First-principles data

w-ZnO(0001) capacitor (Pd(111) electrodes, shorted, V = 0), 8-cation-plane slab, fcc Pd epitaxially strained to the slab, atomically abrupt contacts, no domain walls | r2SCAN+rVV10 (remark: not checked against measurements; a band edge is near the Fermi level in r2SCAN+rVV10, so carriers may spill into the film) | out-of-plane polarisation at the film centre normalised to the bulk value: 100 %
wz-Al$_{0.83}$Sc$_{0.17}$N with a cation-site Ga concentration of 8.33%, σ = 0, monodomain, single SQS configuration, Al$_{36}$Sc$_{8}$Ga$_{4}$N$_{48}$ | r²SCAN (remark: the same calculation in r2SCAN+rVV10 missed its lab check) | d$_{33}$: 9.1 pm/V | d$_{31}$: -3.5 pm/V | d$_{15}$: -2.6 pm/V | effective d33,f of a film clamped by its substrate, along c: 6.16 pm/V
pair of neutral Cr and Ag atoms in vacuum, best candidate found for the electronic ground state | scalar-relativistic r2SCAN | energy of the highest occupied orbital at an internuclear distance of 0.25 Å: -1.33 eV | energy of the highest occupied orbital at an internuclear distance of 0.3 Å: -3.00 eV | energy of the highest occupied orbital at an internuclear distance of 0.35 Å: -4.28 eV | energy of the highest occupied orbital at an internuclear distance of 0.4 Å: -4.86 eV | energy of the highest occupied orbital at an internuclear distance of 0.45 Å: -4.68 eV | energy of the highest occupied orbital at an internuclear distance of 0.5 Å: -4.31 eV
nitrogen-on-oxygen substitutional defect in amorphous indium-gallium-zinc oxide (In:Ga:Zn molar ratio of 2:2:1), at an O position whose bonds measured 1.83 and 1.99 Å to Ga and 2.14 Å to In before the defect was introduced | r²SCAN (remark: a learned potential made the glass; not checked against measurements, and a related check on crystals missed; the RPA puts such levels lower in energy; one site in one model) | transition level (+1/-1) below E$_{c}$: 0.71 eV
α-cristobalite SiO2(101) with 4.9 single silanols per nm², then modified (added HCl: 0.6 per nm²), recoil ejection of Cl from the surface, Cl coordinated to 1 Si of the surface and sitting 1.59 Å below the top atom, one run after a 6.793 eV kick straight out along the normal, lateral cell area 1.63 nm², 0 K | r2SCAN molecular dynamics | kinetic energy of Cl along the surface normal at t = 8.79 fs: 5.61 eV | kinetic energy of Cl along the surface normal at t = 19.29 fs: 3.92 eV | kinetic energy of Cl along the surface normal at t = 31.29 fs: 2.66 eV | kinetic energy of Cl along the surface normal at t = 44.79 fs: 1.92 eV | kinetic energy of Cl along the surface normal at t = 61.29 fs: 1.43 eV | kinetic energy of Cl along the surface normal at t = 80.79 fs: 1.10 eV
diamond cubic Si (Fd$\bar{3}$m), Nb interstitial, ground-state configuration in each charge state | r²SCAN (remark: the spin is unsure) | double donor level (+2/+1) above E$_{v}$: 0.00 eV | dε(+2/+1)/dP, referenced to the VBM: -15 meV/GPa | ∂(E$_{CBM}$ − ε(+2/+1))/∂P: -3 meV/GPa [measured: Si (Fd-3m): defect level above the valence band = 0.18 eV (single crystal, for Nb, double donor, interstitial, DLTS)]
the reaction MoNBr* → MoBr* + N* on Mo/N-terminated β-Mo2N(001) | harmonic transition-state theory on RPBE//rev-vdW-DF2 (remark: the surface itself rearranges) | 200 °C forward rate constant, log10(k/s⁻¹): 4.3 | 300 °C forward rate constant, log10(k/s⁻¹): 5.8 | 400 °C forward rate constant, log10(k/s⁻¹): 6.8 | log10 of the reverse rate coefficient in s⁻¹ per surface site at 300 °C, for unit coverages of the reacting species: 9.2
gas-phase reaction WF5(NEt2) → WF5 + NEt2 | CCSD(T)//PBE0-D3(BJ) (remark: not checked against measurements) | BDE at 298 K: 320.3 kJ/mol
gas-phase dissociative electron attachment e⁻ + TaMeCl2 → TaCl2⁻ + CH3 | r2SCAN-D4//ωB97X-D3(BJ) (remark: not checked against measurements; a ground state's spin is unsure) | E$_{th}$ (thermochemical, 0 K): 1.73 eV
clean W(110) single-crystal surface, ordered monolayer of the sulfonic acid C8H18O3S (R-SO3H → RSO3* + ½ H2, R = octyl), 4.04 molecules per square nanometre, with 2 in the computational cell | rev-vdW-DF2 (remark: this kind of calculation missed its lab check) | adlayer thickness from the outermost atom of the uncoated surface to that of the adsorbates, disregarding hydrogen: 10.6 Å
scission of chemisorbed CH$_{3}$NH into adsorbed CH$_{3}$N and adsorbed H on CsCl-type RuSi(110) with Ru/Si termination | optB88-vdW//rev-vdW-DF2 (remark: the same calculation in rev-vdW-DF2 missed its lab check) | activation energy from the adsorbed reactant: 1.00 eV
reaction Rh(cod)Cp(g) + 35/2 HCHO(g) → Rh(s) + 35/2 CO(g) + 13 CH4(g), cod: 1,5-cyclooctadiene | optB88-vdW//rev-vdW-DF2 (remark: this method missed its lab check, putting depositions too far uphill) | electronic reaction energy ΔE$_{r}$: -7.47 eV | free energy change of the reaction at 200 °C, 1 bar of each gas: -16.19 eV | free energy change of the reaction at 300 °C, 1 bar of each gas: -17.91 eV | free energy change of the reaction at 400 °C, 1 bar of each gas: -19.60 eV
SiO$_{2}$/Si$_{0.5}$Ge$_{0.5}$(001) stack (unstrained substrate), Si atom (bonded to 1 O at 1.68 Å and 3 Si at 2.33 to 2.44 Å; 0.8 Å into the Si0.5Ge0.5 from the interface) in a stack | HSE06 (remark: one small model of the interface; the alloy is an ordered stand-in) | ground-state IAO charge of Si: 0.49 e
4H-SiC (P63mc), F on C's site, 4H polytype, charge 0, spin 1/2, on the quasi-cubic site of C, about Cs symmetry, nucleus: Si with 4 C at 1.88 to 1.89 Å, 2.87 Å from the atom with the most spin, mean of 2 alike | HSE06 (remark: the isotropic part lacks core polarization) | Si-29 contact hyperfine constant: -19.6 MHz | ²⁹Si anisotropic HFCC A$_{aniso}$ (A∥ = A$_{iso}$ + 2A_aniso): -0.79 MHz
gas-phase electron-impact dissociative ionization SnFCl$_{2}$ + e⁻ → Cl⁺ + SnFCl + 2e⁻ | CCSD(T)//ωB97X-D3(BJ) (remark: not checked against measurements) | E$_{th}$ (thermochemical, 0 K): 14.55 eV
the reaction Ru(PhEt)(chd)* + O* → Ru(cyclo[C(CHCH3)CHCHCHCHCH])(chd)* + OH* on Ru(10-11), PhEt: ethylbenzene, chd: 1,3-cyclohexadiene | r2SCAN+rVV10//rev-vdW-DF2 (remark: the same calculation in rev-vdW-DF2 missed its lab check) | activation energy E$_{a}$ (reference: reactants adsorbed separately): 1.69 eV
amorphous In-Ga-Zn oxide (In:Ga:Zn = 2:1:1), In atom (bonded to 4 O; to 5 O without the defect; 2.63 Å from the defect) at an O vacancy (charge 0; the missing O was bonded to 3 In and 1 Ga; nearest metals In at 1.8 Å, Ga at 1.9 Å, In at 2.6 Å, In at 3.4 Å and In at 3.6 Å) | r²SCAN (remark: such values missed their lab check, which had only other elements; a learned potential made the glass) | nuclear quadrupole interaction constant C_Q(¹¹⁵In): 339 MHz | η (EFG): 0.89
the reaction HCOOH* → COOH* + H* on Mo(110) precovered with 5.3 Br per nm², 1.12 nm² cell | RPBE//rev-vdW-DF2 (remark: the layer rearranges into a higher form than its reference, and a lower one may exist; the barrier may be too high, as the path starts above the reactants' lowest state) | activation energy of the reverse reaction from the separately adsorbed products: 0.89 eV
monoclinic ZrO2 (P21/c), Ti on Zr's site, charge -2, spin 1, about C1 symmetry, nucleus: O with 3 Zr at 2.12 to 2.18 Å and 1 Ti at 2.35 Å, 2.35 Å from the atom with the most spin | PBEsol on HSE06 geometries | Fermi contact hyperfine coupling a$_{iso}$ of ¹⁷O: 1.15 MHz | ¹⁷O anisotropic HFCC A$_{aniso}$ (A∥ = A$_{iso}$ + 2A_aniso): 1.07 MHz | nuclear quadrupole coupling constant of ¹⁷O: 0.30 MHz | net spin within the atom's Voronoi cell: 0.034 electrons
amorphous In-Zn oxide (In:Zn = 1:2), Zn atom (bonded to 4 O; 2.58 Å from the defect) at interstitial H (charge +1; as a hydroxyl; nearest metals Zn at 2.4 Å, Zn at 2.6 Å, Zn at 2.6 Å, In at 2.7 Å and In at 2.8 Å) | r²SCAN (remark: such values missed their lab check; a learned potential made the glass) | C_Q (e²qQ/h) of ⁶⁷Zn: 18.8 MHz | η (EFG): 0.83
CBrI$_{2}$⁺ + I + 2e⁻ channel in electron ionization of gaseous CBrI$_{3}$ | PBE0-D3(BJ)//ωB97X-D3(BJ) | E$_{th}$ (thermochemical, 0 K): 9.11 eV
an isolated pair of neutral Rh and Cs atoms, lowest electronic state found, relative to the separate atoms | scalar-relativistic r2SCAN (remark: not checked against measurements) | interatomic potential at 1.4 Å: 41.70 eV | interatomic potential at 1.5 Å: 25.43 eV | interatomic potential at 1.6 Å: 14.93 eV | interatomic potential at 1.8 Å: 3.886 eV | interatomic potential at 2 Å: -0.310 eV | interatomic potential at 2.2 Å: -1.510 eV
gas-phase reaction MgCp(SiH3) → MgCp + SiH3 | a collision-limit estimate on PBE0-D3(BJ) (remark: not checked against measurements) | upper-limit estimate of log10(k$_{∞}$ / s⁻¹) at T = 200 °C: -9.4 | upper-limit estimate of log10(k$_{∞}$ / s⁻¹) at T = 300 °C: -4.6 | upper-limit estimate of log10(k$_{∞}$ / s⁻¹) at T = 400 °C: -1.2
amorphous TiO$_{2}$ surface with an OH density of 4.1 nm⁻², reaction O-H* + Ti(NMe2)4 → O-Ti(NMe2)3* + HNMe2 (Ti(NMe2)4 = tetrakis(dimethylamido)titanium) at a full inhibitor layer of aniline (bound by aniline + OH* → C6H6N* + H2O; 2.7 per nm²), less one molecule per cell,, surface cell area 1.46 nm², p = 10 Pa | transition-state theory on HSE06-D3(BJ)//r2SCAN+rVV10 (remark: not checked against measurements; one patch of a glass that a learned potential made; with estimated vibrations) | Arrhenius activation energy for reaction from the adsorbed state (250 °C): 0.72 eV | decadic logarithm of the rate coefficient in s⁻¹ for reaction out of the adsorbed state at 250 °C: 6.1 | lg(k$_{rev}$/s⁻¹), T = 250 °C: -1.3 | log10 of the probability of reaction per gas-surface collision at 250 °C: -0.7
NiAl (Pm$\bar{3}$m), Rh diffusing by the vacancy mechanism, Ni-substitutional, in a pair with V_Ni, rich limits at Δμ$_{i}$ = 0 or zero vacancy formation energy, whichever is reached first, without other compounds | PBEsol on r2SCAN geometries (remark: the same calculation in r2SCAN missed its lab check; diffusion in real samples may be far faster) | Q with thermal equilibrium vacancies (Ni-rich limit): 4.17 eV | Q with thermal equilibrium vacancies (Al-rich limit): 3.05 eV
P at the Σ5 (210)[001] symmetric tilt grain boundary in fcc Ir, substituting for Ir, 1.21 solute atoms per nm² | r2SCAN + Landauer transport (remark: this method missed its lab check on pure metals' clean boundaries; may not be converged) | segregation-induced change in GB specific resistance: 0.108 fΩ m² | Sharvin-corrected specific resistance: 0.563 fΩ m² | ⟨R⟩, average electron reflection probability: 53.6 % | Landauer G/A: 0.9518 ×10¹⁵ S/m²
amorphous indium gallium zinc oxide with an atomic ratio of In:Ga:Zn = 1:2:1, In atom (with a share of the trapped electrons; neighbours O at 2.22, 2.23 and 2.45 Å; nearest metal Ga at 2.95 Å; 2.9 Å from the defect) at interstitial H (charge -1; as a hydroxyl; nearest metals Ga at 2.3 Å, In at 2.5 Å, Ga at 2.6 Å, In at 2.8 Å and Ga at 2.9 Å) | HSE06 ΔSCF on r2SCAN geometries (remark: not checked against measurements; a learned potential made the glass; it may ionize in a larger cell; metals trap two of the electrons, and in HSE06 such forms are almost never as stable as charge +1; includes a lasting rearrangement of the glass; without the cell's charged background, about 0.2 eV higher per unit of positive charge) | In 3d core-level binding energy shift relative to the In average in the defect-free film: -1.04 eV
w-Al$_{0.67}$Sc$_{0.33}$N(0001) capacitor (Pd(111) electrodes, shorted, V = 0), film: 8 cation layers, single domain, alloy ordering: zigzag minority-cation chains, electrodes: FCC Pd strained to film, interfaces: abrupt | TASK on r2SCAN+rVV10 geometries (remark: not checked against measurements) | out-of-plane electric field in the film (negative when opposite to the polarization): -1.8 MV/cm
interstitial S atom inside a free-standing 2H-MoS$_{2}$ monolayer at −2% biaxial strain | r2SCAN+rVV10 (remark: the same atoms are lower as another defect; such values missed their lab check) | acceptor level (0/-1) above E$_{v}$: 1.78 eV | acceptor level (0/-1) below E$_{c}$: 0.25 eV | charge-state transition energy E(0/-1) on the absolute vacuum scale: -4.33 eV
adsorbate-free amorphous HfO$_{2}$, etch step CF4(g) → CF3 (on 1 O) + F (on 1 Hf) (CF4 breaking its C-F bond), A = 1.19 nm² per surface cell | r2SCAN+rVV10 (remark: one patch of a glass that a learned potential made) | ΔE$_{ZPE}$ for the barrier measured from the adsorbed state: -0.03 eV | ZPE correction to the transition-state energy (vs. separated reactants): -0.01 eV | zero-point energy correction to the pre-reaction adsorption energy: 0.02 eV | zero-point vibrational energy correction to the reaction energy, separated reactants to product: 0.03 eV
gas-phase dissociation GaMe(nPr)⁺ → Ga(nPr) + CH3⁺ | ωB97M-V//ωB97X-D3(BJ) (remark: not checked against measurements) | fragmentation energy at 0 K: 5.45 eV
HfZrO$_{4}$ (Pc), Cu at the Hf position, ordered phase of the alloy, minimum-energy defect configuration at each q | DD-r2SCAN (remark: not checked against measurements) | defect relaxation volume in charge state -1 at E$_{F}$ = E$_{VBM}$: -1.5 Å³ | relaxation volume (charge state -1, electron reservoir at the CBM): -3.7 Å³